Calculated properties

At the transition-state theory on optB88-vdW//r²SCAN+rVV10 (no better than guessing on published processes) level, the initial uptake of tetrakis(ethylmethylamido)hafnium with no inhibitor on Ru(0001) surface with complete fcc-hollow H coverage against amorphous SiO₂ with an OH density of 4.1 nm⁻² (precursor at 10 Pa) (remark: r2SCAN+rVV10 missed its lab check on sticking probabilities; first steps on ideal surfaces, not a film's selectivity; one patch of a glass that a learned potential made; the limits are for a further step that takes 1 s or no time; the slab has a lower form; this approach missed its lab check on selectivity; uptake on H-covered Ru may be too high; uptake on SiO2 may be too high) shows a lower bound of log₁₀(rA/rB) with A = H-covered Ru and B = SiO₂ at 150 °C of -4.4 and an upper-bound estimate of lg[R(H-covered Ru)/R(SiO₂)], T = 150 °C of 0.0.